Computed values

C10H12O8 [P-1] by r²SCAN+rVV10 -> average volume of carbon atoms by Bader partitioning 7.4 Å3, average volume of hydrogen atoms by Bader partitioning 6.3 Å3, average volume of oxygen atoms by Bader partitioning 15.6 Å3
SrCaY2Te4 [P2/m] by r²SCAN+rVV10 -> average volume of strontium atoms by Bader partitioning 19.5 Å3, average volume of calcium atoms by Bader partitioning 15.0 Å3, average volume of yttrium atoms by Bader partitioning 17.5 Å3, average volume of tellurium atoms by Bader partitioning 45.0 Å3
Mg4Ag5Zn [P4/mmm] by r2SCAN meta-GGA -> average volume of magnesium atoms by Bader partitioning 6.2 Å3, average volume of silver atoms by Bader partitioning 27.1 Å3, average volume of zinc atoms by Bader partitioning 14.3 Å3
V3Rh4Zn [Pmma] by r2SCAN meta-GGA -> average volume of vanadium atoms by Bader partitioning 9.7 Å3, average volume of rhodium atoms by Bader partitioning 16.9 Å3, average volume of zinc atoms by Bader partitioning 11.1 Å3
Mo3Se2S2 [P1] by r2SCAN meta-GGA -> average volume of molybdenum atoms by Bader partitioning 13.6 Å3, average volume of selenium atoms by Bader partitioning 27.8 Å3, average volume of sulfur atoms by Bader partitioning 23.1 Å3
CuMg2F6 [Cmce] by r²SCAN+U -> average volume of copper atoms by Bader partitioning 9.4 Å3, average volume of magnesium atoms by Bader partitioning 4.8 Å3, average volume of fluorine atoms by Bader partitioning 12.8 Å3
Ni2Sc2O7 [Fd-3m] by r²SCAN+U -> average volume of nickel atoms by Bader partitioning 6.7 Å3, average volume of scandium atoms by Bader partitioning 8.2 Å3, average volume of oxygen atoms by Bader partitioning 10.8 Å3
Ag2MgPdF6 [C2/m] by r2SCAN meta-GGA -> average volume of silver atoms by Bader partitioning 18.1 Å3, average volume of magnesium atoms by Bader partitioning 4.4 Å3, average volume of palladium atoms by Bader partitioning 15.3 Å3, average volume of fluorine atoms by Bader partitioning 12.6 Å3
RbTl2Ni2F7 [I4/mmm] by r²SCAN+U -> average volume of rubidium atoms by Bader partitioning 20.9 Å3, average volume of thallium atoms by Bader partitioning 27.6 Å3, average volume of nickel atoms by Bader partitioning 8.6 Å3, average volume of fluorine atoms by Bader partitioning 12.8 Å3
ScRh2Cu [P4/mmm] by r2SCAN meta-GGA -> average volume of scandium atoms by Bader partitioning 9.3 Å3, average volume of rhodium atoms by Bader partitioning 17.8 Å3, average volume of copper atoms by Bader partitioning 12.6 Å3
Ca2LaAl6 [P6/mmm] by r2SCAN meta-GGA -> average volume of calcium atoms by Bader partitioning 14.7 Å3, average volume of lanthanum atoms by Bader partitioning 23.9 Å3, average volume of aluminum atoms by Bader partitioning 26.4 Å3
Co2NiRh3 [Cmmm] by r2SCAN meta-GGA -> average volume of cobalt atoms by Bader partitioning 10.4 Å3, average volume of nickel atoms by Bader partitioning 10.6 Å3, average volume of rhodium atoms by Bader partitioning 14.8 Å3
SrCa2Ga [Pnma] by r2SCAN meta-GGA -> average volume of strontium atoms by Bader partitioning 27.9 Å3, average volume of calcium atoms by Bader partitioning 23.1 Å3, average volume of gallium atoms by Bader partitioning 69.2 Å3
Li2ZrBr6 [P-31m] by r²SCAN+rVV10 -> average volume of lithium atoms by Bader partitioning 3.8 Å3, average volume of zirconium atoms by Bader partitioning 12.6 Å3, average volume of bromine atoms by Bader partitioning 36.4 Å3
Au2AgSb [Pmc21] by r2SCAN meta-GGA -> average volume of gold atoms by Bader partitioning 20.7 Å3, average volume of silver atoms by Bader partitioning 17.3 Å3, average volume of antimony atoms by Bader partitioning 21.3 Å3
InAlTe2 [I4/mcm] by r²SCAN+rVV10 -> average volume of indium atoms by Bader partitioning 27.3 Å3, average volume of aluminum atoms by Bader partitioning 8.3 Å3, average volume of tellurium atoms by Bader partitioning 42.8 Å3
hexagonal terbium(III) hydroxide by r2SCAN meta-GGA -> average volume of terbium atoms by Bader partitioning 13.0 Å3, average volume of oxygen atoms by Bader partitioning 13.1 Å3, average volume of hydrogen atoms by Bader partitioning 2.8 Å3
LuAlO3 [Cmcm] by r2SCAN meta-GGA -> average volume of lutetium atoms by Bader partitioning 11.8 Å3, average volume of aluminum atoms by Bader partitioning 3.7 Å3, average volume of oxygen atoms by Bader partitioning 15.0 Å3
Ho8Rh5C12 [C2/m] by r2SCAN meta-GGA -> average volume of holmium atoms by Bader partitioning 14.5 Å3, average volume of rhodium atoms by Bader partitioning 19.9 Å3, average volume of carbon atoms by Bader partitioning 11.8 Å3
Cr2FeC2 [Cmcm] by r2SCAN meta-GGA -> average volume of chromium atoms by Bader partitioning 8.6 Å3, average volume of iron atoms by Bader partitioning 9.0 Å3, average volume of carbon atoms by Bader partitioning 9.4 Å3
NiPdAuIn [F-43m] by r2SCAN meta-GGA -> average volume of nickel atoms by Bader partitioning 12.5 Å3, average volume of palladium atoms by Bader partitioning 16.1 Å3, average volume of gold atoms by Bader partitioning 18.7 Å3, average volume of indium atoms by Bader partitioning 15.2 Å3
AgBi2SbO6 [R3] by r2SCAN meta-GGA -> average volume of silver atoms by Bader partitioning 18.7 Å3, average volume of bismuth atoms by Bader partitioning 18.7 Å3, average volume of antimony atoms by Bader partitioning 9.5 Å3, average volume of oxygen atoms by Bader partitioning 13.6 Å3
Zr4TiTe8 [C2/m] by r²SCAN+rVV10 -> average volume of zirconium atoms by Bader partitioning 15.4 Å3, average volume of titanium atoms by Bader partitioning 12.0 Å3, average volume of tellurium atoms by Bader partitioning 36.7 Å3
ScW4Mo5 [P4/mmm] by r2SCAN meta-GGA -> average volume of scandium atoms by Bader partitioning 10.9 Å3, average volume of tungsten atoms by Bader partitioning 16.6 Å3, average volume of molybdenum atoms by Bader partitioning 16.9 Å3